DFT results

compound & space group & case & functional & remark & result \\
\hline
CsO$_{4}$Br & I4$_{1}$/amd & neutral vacant bromine site (Va$_{\mathrm{Br}}$), supercell of 24 atoms & TM & doubtful: the run may have ended in a false, metastable or unconverged electronic or spin state & M$_{tot}$ per cell 2.998 μB; maximum spin magnetic moment on a single atom 0.604 μB \\
Ga$_{4}$Al$_{2}$N$_{5}$P & Cm & carbon atom occupying a phosphorus lattice site (C$_{\mathrm{P}}$), on 1 of 6 sublattice sites & HSE12s & doubtful: the k-mesh, or the interpolation on it, may be too coarse & M$_{tot}$ per cell 1 μB; maximum spin magnetic moment on a single atom 0.172 μB \\
Ti$_{3}$Sn$_{12}$S$_{15}$P$_{2}$Se$_{13}$ & Cm & widely separated impurity pair & rVV10 & doubtful: the moment doesn't fit the electron count, so bands are partly filled on this k-mesh & M$_{tot}$ per cell 0.747 μB; maximum spin magnetic moment on a single atom 0.104 μB \\
SrLa$_{2}$S$_{2}$F$_{4}$ & I4/mmm & barium atom occupying a lanthanum lattice site (Ba$_{\mathrm{La}}$), on 1 of 10 sublattice sites & HSE06 & doubtful & M$_{tot}$ per cell 0.000 μB; maximum spin magnetic moment on a single atom 0.000 μB \\
Zn$_{2}$CrAl$_{3}$O$_{8}$ & R$\bar{3}$m & neutral vacant aluminum site (Va$_{\mathrm{Al}}$), supercell of 28 atoms & r2SCAN & - & M$_{tot}$ per cell 3 μB; maximum spin magnetic moment on a single atom 1.629 μB \\
wurtzite AlN & P63mc & Ag substituting for Al, 1 in 36 & HSE06 & - & M$_{tot}$ per cell 2 μB; maximum spin magnetic moment on a single atom 0.412 μB \\
KNa2ScI6 & R3 & neutral Na vacancy (site 1 of 2), 30-atom cell & N12 & - & M$_{tot}$ per cell 0.999 μB; maximum spin magnetic moment on a single atom 0.133 μB \\
Zn$_{3}$Al$_{2}$O$_{6}$ & R3m & neutral vacant zinc site (Va$_{\mathrm{Zn}}$) (site 2 of 3), supercell of 44 atoms & PBEsol & doubtful: the moment doesn't fit the electron count, so bands are partly filled on this k-mesh & M$_{tot}$ per cell 1.755 μB; maximum spin magnetic moment on a single atom 0.341 μB \\
Cs$_{2}$NiCl$_{5}$ & I4mm & neutral vacant chlorine site (Va$_{\mathrm{Cl}}$) (site 1 of 2), supercell of 32 atoms & r2SCAN & doubtful & M$_{tot}$ per cell 3 μB \\
HgCN2 & P21/c & Au substituting for Hg, 1 in 8 & rev-vdW-DF2 & doubtful & M$_{tot}$ per cell 0.363 μB; maximum spin magnetic moment on a single atom 0.079 μB \\
Ba2LaRuO6 & R-3 & In substituting for Ru, 1 in 4 & r2SCAN & not the ground state; doubtful & M$_{tot}$ per cell 7 μB \\
RbFeS$_{2}$ & C2/m & tellurium atom occupying a sulfur lattice site (Te$_{\mathrm{S}}$) (2-fold site), on 1 of 20 sublattice sites & PBEsol & - & M$_{tot}$ per cell 0.000 μB; maximum spin magnetic moment on a single atom 2.481 μB \\
Ga$_{6}$P$_{4}$AsSb & P3m1 & germanium atom occupying a phosphorus lattice site (Ge$_{\mathrm{P}}$) (site 4 of 4), on 1 of 16 sublattice sites & WC & doubtful & M$_{tot}$ per cell 0.000 μB; maximum spin magnetic moment on a single atom 0.000 μB \\
NaHCN$_{2}$ & Pbcm & neutral vacant nitrogen site (Va$_{\mathrm{N}}$) (3-fold site), supercell of 40 atoms & BLYP & - & M$_{tot}$ per cell 0.998 μB; maximum spin magnetic moment on a single atom 0.265 μB \\
kieserite-type H$_{2}$MnSeO$_{5}$ & - & bismuth atom occupying a manganese lattice site (Bi$_{\mathrm{Mn}}$), on 1 of 4 sublattice sites & PBEsol & not the ground state; doubtful: the cell isn't fully relaxed & M$_{tot}$ per cell 14 μB; maximum spin magnetic moment on a single atom 4.062 μB \\
Ni$_{6}$Cu$_{7}$Al & Amm2 & gold atom occupying a nickel lattice site (Au$_{\mathrm{Ni}}$) (site 6 of 6), Au doping level: 16.7% & r2SCAN & doubtful & M$_{tot}$ per cell 1.913 μB \\
FrZnAs & P6$_{3}$/mmc & neutral arsenic on the zinc site (As$_{\mathrm{Zn}}$), supercell of 24 atoms & r2SCAN & doubtful: the moment doesn't fit the electron count, so bands are partly filled on this k-mesh & M$_{tot}$ per cell 0.556 μB; maximum spin magnetic moment on a single atom 0.080 μB \\
InAl$_{4}$As$_{4}$Sb & R3m & neutral copper in an interstitial position (Cu$_{\mathrm{i}}$), supercell of 40 atoms & r2SCAN & doubtful: the moment doesn't fit the electron count, so bands are partly filled on this k-mesh & M$_{tot}$ per cell 0.557 μB; maximum spin magnetic moment on a single atom 0.093 μB \\
Co$_{3}$CuS$_{8}$ & R$\bar{3}$ & aluminum atom occupying a cobalt lattice site (Al$_{\mathrm{Co}}$), on 1 of 6 sublattice sites & HSE06 & - & M$_{tot}$ per cell 4 μB; maximum spin magnetic moment on a single atom 1.077 μB \\
Ga$_{4}$TeS$_{3}$ & P3m1 & neutral vacant gallium site (Va$_{\mathrm{Ga}}$) (site 1 of 4), supercell of 32 atoms & LDA & doubtful & M$_{tot}$ per cell 0.000 μB; maximum spin magnetic moment on a single atom 0.000 μB \\
HfNb$_{3}$O$_{6}$ & R$\bar{3}$ & tantalum atom occupying a hafnium lattice site (Ta$_{\mathrm{Hf}}$), on 1 of 4 sublattice sites & r2SCAN+D3(BJ) & - & M$_{tot}$ per cell 1 μB; maximum spin magnetic moment on a single atom 0.068 μB \\
Ga$_{3}$Al$_{4}$N$_{7}$ & C2/m & neutral vacant gallium site (Va$_{\mathrm{Ga}}$) (site 2 of 2), supercell of 42 atoms & r2SCAN & - & M$_{tot}$ per cell 2.997 μB; maximum spin magnetic moment on a single atom 0.278 μB \\
delafossite copper gallium oxide & R$\bar{3}$m & manganese atom occupying a copper lattice site (Mn$_{\mathrm{Cu}}$), Mn doping level: 14.3% & GAM & - & M$_{tot}$ per cell 4.074 μB; maximum spin magnetic moment on a single atom 4.051 μB \\
ZrMoO$_{4}$ & I4$_{1}$/amd & titanium atom occupying a zirconium lattice site (Ti$_{\mathrm{Zr}}$), on 1 of 4 sublattice sites & PBEsol+SOC & - & M$_{tot}$ per cell 7.989 μB; maximum spin magnetic moment on a single atom 1.710 μB; maximum magnitude of the site-projected orbital moment 0.078 μB \\